Compound	Symmetry	Method	Volume [Å^3/atom]
BaCo2O4	P2_1/m	r2SCAN+U	12.3